Calculated properties

Q: What does PBEsol+D3(BJ) give for C26H12Se8 (P-1)?
A: The calculated energy gap is 1.55 eV.

Task: estimate the r2SCANh result for ZnHg<sub>4</sub>SeTe<sub>4</sub> (I-4m2).
Answer: calculated energy gap 0.20 eV

Q: What does rVV10 give for NiOF<sub>3</sub> (C2/m) (-0.8% axial strain in the [010] direction)?
A: The calculated energy gap is 0.00 eV.

Task: estimate the PBEsol result for PbHg2Te3 (P-3m1) (at 1 GPa).
Answer: calculated energy gap 0.00 eV

Task: estimate the vdW-DF result for WAu5 (P-62m).
Answer: calculated energy gap 0.00 eV

Task: estimate the TASK result for Bi<sub>4</sub>IrCo<sub>3</sub>Ti<sub>4</sub> (P-43m).
Answer: calculated energy gap 0.82 eV

Q: What does PBEsol+DMFT give for VTiO<sub>4</sub> (Pmn2<sub>1</sub>)?
A: The calculated energy gap is 0.00 eV.

Q: What does HSE06 give for NiRb<sub>2</sub>F<sub>5</sub> (P4/mmm) (magnetic moments reversed on every other (001) plane)?
A: The calculated energy gap is 3.38 eV.

Task: estimate the r²SCAN result for CoFe<sub>2</sub>YC (P4/mmm).
Answer: calculated energy gap 0.00 eV

Q: What does AM05 give for NbTaN<sub>2</sub> (Imm2) (biaxial ε<sub>∥</sub> = +2.4%, (001) plane)?
A: The calculated energy gap is 0.00 eV.

Q: What does WC give for CrRbI<sub>3</sub> (C2/m) (spin polarization neglected)?
A: The calculated energy gap is 0.00 eV.

Q: What does PBEsol give for USbS (I4/mmm)?
A: The calculated energy gap is 0.00 eV.